Computed values

We ran optB88-vdW//r2SCAN+rVV10 on the reaction [C2H3O2]* + Mo(NtBu)2(NMe2)2 → NMe2* + [C2H3O2]Mo(NtBu)2(NMe2) (Mo(NtBu)2(NMe2)2 = bis(tert-butylimido)bis(dimethylamido)molybdenum) at a full inhibitor layer of acetic acid (bound by AcOH + NH2* → C2H3O2* + NH3; 4.3 per nm²) on a-Si3N4 with 4.3 NH2/nm² and 4.3 NH/nm² (1.16 nm² cell) (remark: not checked against measurements; an unconfirmed saddle; crowded by its periodic images; its edge-sharing tetrahedra may be unusually reactive; one patch of a glass that a learned potential made; other bonds change too; the slab has a lower form) and found that its energy barrier with respect to the adsorbed state is 2.34 eV.
When the gas-phase dissociation MoCp2(OMe)⁺ → MoCp(OMe)⁺ + Cp is calculated with ωB97M-V//ωB97X-D3(BJ) (remark: not checked against measurements), the D(0 K) is 3.72 eV.
When the elementary step Ta(CH3)2Cl2* + * → Ta(CH3)2Cl* + Cl* on Al3Ta(110) with Al termination is calculated with RPBE//rev-vdW-DF2 (remark: this method puts whole depositions too far uphill), the ΔE of reaction with adsorbates at infinite separation is 0.13 eV.
We ran HISS on oxygen vacancy, low-density amorphous InGaZnO4, 5.53 g/cc (remark: a learned potential made the glass; not checked against measurements) and found that its spread (σ) between samples of the ε(+2/0) level, each charge at its own most stable site is 0.13 eV.
When Hg on Hf's site in monoclinic HfO2 in P21/c (charge -2, atom: Hf with 7 O at 1.95 to 2.32 Å, 3.9 Å from the defect) is calculated with r2SCAN ΔSCF (remark: such values missed their lab check, which had only other elements; the frozen core may make Hf's shifts 10 to 20% too large), the Hf 4f XPS chemical shift relative to the defect-free host is -0.60 eV, the initial-state component of the hafnium 4f XPS chemical shift, referenced to the defect-free host is -0.57 eV and the core-hole screening component of the hafnium 4f XPS chemical shift vs. the defect-free crystal is -0.03 eV.
When the Mo/TiN/Mo trilayer of bcc Mo(110) and N-terminated rock-salt TiN(111), 7 atomic planes thick (listed from the bottom up, matched at 10:9:10 surface cells, strained by up to 0.9%, close-packed rows parallel) is calculated with PBEsol + Landauer transport (remark: the same calculation in r2SCAN missed its lab check on sharp joins of pure metals; an idealized interface), the specific resistance (resistance × area) is 2.30 fΩ m², the 1 − T̄ (T̄ = mean electron transmission probability) is 73.3 % and the Landauer conductance per unit cross-sectional area is 0.3185 ×10¹⁵ S/m².
We ran r2SCAN with half a core hole on an O atom (neighbours Ga at 1.90 Å (which has 3 O), Ga at 2.14 Å (4 O), In at 2.19 Å (6 O), In at 2.37 Å (6 O); 2.61 Å from the defect) at an O vacancy (charge 0; the missing O was bonded to 1 In and 2 Ga; nearest metals Ga at 1.6 Å, Ga at 1.9 Å, In at 2.0 Å, Ga at 3.2 Å and In at 3.2 Å) in amorphous In-Ga-O with In:Ga = 3:1 (remark: such values missed their lab check; a learned potential made the glass) and found that its O K-edge XANES onset shift (same atom, with defect minus without) is -0.85 eV and its E_centroid(with defect) − E_centroid(without defect) for the same atom's O K-edge absorption is -0.15 eV.
When perovskite SrTiO3 with 1 Sr replaced by Mg in a supercell of 4 formula units (stress-free, space group Pm, pseudocubic axes a ≤ b ≤ c) is calculated with PBEsol on r2SCAN+rVV10 geometries (remark: not checked against measurements), the mean Mg Born charge Z* parallel to a is 2.28 e, the average Born effective charge of Mg along the b axis is 2.33 e, the average c-axis Born charge of magnesium is 2.31 e, the mean Sr Born charge Z* parallel to a is 2.45 e, the average Born effective charge of Sr along the b axis is 2.46 e and the average c-axis Born charge of strontium is 2.65 e.
We ran B2GP-PLYP-D3(BJ)//ωB97X-D3(BJ) on the gas-phase dissociation 4-FC6H4NH2 → C6H6N (SMILES Nc1cc[c]cc1) + F (parent molecule: 4-fluoroaniline) (remark: not checked against measurements) and found that its bond cleavage energy at 0 K is 5.40 eV.
We ran r2SCAN+rVV10 on bis(cyclopentadienyl)ruthenium adsorbed on a bare Ti(0001) slab (coverage 0.84 per nm², intact) (remark: partly dissociated, with a bond stretched by over 18%; may include a change of the slab's magnetic state; the slab's magnetism is unchecked; the slab's magnetism is probably much exaggerated; at best metastable, as a reacted form is lower in r2SCAN+rVV10) and found that its adsorption-induced deformation energy of the surface is 0.70 eV, its distortion energy of the adsorbate, E_dist,ads is 8.76 eV, its interaction energy (E_int) of the distorted fragments, adsorbate and surface is -13.44 eV and its nonlocal dispersion contribution to the adsorption energy is -0.93 eV.
We ran transition-state theory on PBE0-D3(BJ) on the gas-phase reaction Hf(NHtBu)(OMe)3 → Hf(NH2)(OMe)3 + Me2C=CH2 (remark: not checked against measurements) and found that its log10 of the high-pressure-limit unimolecular rate constant k∞ in s⁻¹ at 200 °C is -18.0, its log10 of the high-pressure-limit unimolecular rate constant k∞ in s⁻¹ at 300 °C is -12.5 and its log10 of the high-pressure-limit unimolecular rate constant k∞ in s⁻¹ at 400 °C is -8.6.
When polar orthorhombic (Pca21) HfO2 with Ni on 3.12% of the cation sites and compensating vacancies on 1.56% of the O sites (stress-free, one quasi-random Hf31NiO63 cell, single domain, axis 1 the long one and 3 along the polarization as counted from fluorite) is calculated with r2SCAN+rVV10 (remark: not checked against measurements), the stiffness tensor element c11 is 387 GPa, the stiffness tensor element c22 is 399 GPa, the stiffness tensor element c33 is 399 GPa, the stiffness tensor element c23 is 132 GPa, the stiffness tensor element c13 is 117 GPa and the stiffness tensor element c12 is 149 GPa.